First-principles data

1. Ca2Ni4InAs3 (space group P-4m2): r²SCAN stiffness coefficient c11 160 GPa, stiffness coefficient c12 57.2 GPa, stiffness coefficient c13 87.4 GPa, stiffness coefficient c33 158 GPa, stiffness coefficient c44 43.3 GPa, stiffness coefficient c66 41.5 GPa